Calculated properties

Cd5 S2 Se1 Te2 in I-4m2, +1.2% strain applied along the [001] axis
functional: DFT (PBE)
strain-induced change in total energy: 0.317 meV per atom
stress along the uniaxial loading direction (positive for tension): 0.286 GPa

Al4PAs2Sb in Pmm2, +3% biaxial strain in the (001) plane, other dimensions held
functional: r2SCAN meta-GGA
strain-induced change in total energy: 20.68 meV per atom
mean biaxial stress (tension positive): 4.399 GPa

S2 Zr1 in P-3m1, -0.75% (0001) biaxial strain
functional: PBE+D3(BJ)
strain-induced change in total energy: 1.327 meV per atom
mean biaxial stress (tension positive): -1.240 GPa

1T-HfS2 in P-3m1, +2% biaxial strain in the (0001) plane, other dimensions held
functional: DFT-LDA
strain-induced change in total energy: 8.292 meV per atom
mean biaxial stress (tension positive): 3.335 GPa

Ga1 In1 S1 Se1 in Pm, -0.75% strain applied along the [100] axis
functional: SevenNet-l3i5+D3(BJ) (machine-learned potential)
strain-induced change in total energy: 0.256 meV per atom
stress along the uniaxial loading direction (positive for tension): -0.425 GPa

Y2Zr2O7 in Fd-3m, -2.4% biaxial strain in the (001) plane, other dimensions held
functional: r2SCAN+rVV10
strain-induced change in total energy: 20.77 meV per atom
mean biaxial stress (tension positive): -11.34 GPa

Au1 Cu5 I6 in P3m1, +1% (11-20) biaxial strain
functional: GFN1-xTB (tight binding)
strain-induced change in total energy: 1.417 meV per atom
mean biaxial stress (tension positive): 0.741 GPa

ordered In0.6Al0.4P in R3m, +1.2% (0001) biaxial strain
functional: MACE-MPA-0 (machine-learned potential)
strain-induced change in total energy: 3.468 meV per atom
mean biaxial stress (tension positive): 1.884 GPa